Experimentally, unstrained SrTiO3 (Pm-3m) has an electronic permittivity of 6.2 (from n squared). Experimentally, unstrained SrTiO3 (cubic, Pm-3m) has a refractive index of 2.409 (at 589 nm, synthetic). Experimentally, unstrained SrTiO3 (phase not stated) has a size of the birefringence of 0.0024 (single crystal, fully 18O-substituted, approximate low-temperature maximum, under 1.40 kV/cm along [110], rotating analyzer).
Task: estimate the PBEsol result for cubic SrTiO3 (biaxially strained by +1.2% in the (111) plane).
Answer: lowest zone-centre optic mode frequency (negative when imaginary) -121.8 cm⁻¹, average high-frequency dielectric constant 6.343, direction-averaged n(0) 2.519 and Δn (ne − no) -0.013

Q: What does PET-OMAD-S (machine-learned potential) give for GaAlBSb3 (space group Cm, monoclinic)?
A: The lowest zone-centre optic mode frequency (negative when imaginary) is 58.50 cm⁻¹.

Task: estimate the MACE-MPA-0 (machine-learned potential) result for Mg2PtSn (space group Cmc21, orthorhombic).
Answer: lowest zone-centre optic mode frequency (negative when imaginary) 53.60 cm⁻¹

Task: estimate the HSE06 result for Pd4AgGa (space group Cmmm, orthorhombic).
Answer: lowest zone-centre optic mode frequency (negative when imaginary) 81.23 cm⁻¹

Task: estimate the EAM (force field) result for CoNi3Cu2 (space group P3m1).
Answer: lowest zone-centre optic mode frequency (negative when imaginary) 65.80 cm⁻¹

Task: estimate the MACE-MPA-0 (machine-learned potential) result for Sc2FeIr (space group P4/mmm).
Answer: lowest zone-centre optic mode frequency (negative when imaginary) 105.9 cm⁻¹

Task: estimate the MACE-MPA-0 (machine-learned potential) result for Al3LuSc2O9 (space group P3m1, trigonal).
Answer: lowest zone-centre optic mode frequency (negative when imaginary) 24.09 cm⁻¹

Task: estimate the PBEsol result for Cu4PtAl5 (space group P4/mmm, tetragonal).
Answer: lowest zone-centre optic mode frequency (negative when imaginary) 66.87 cm⁻¹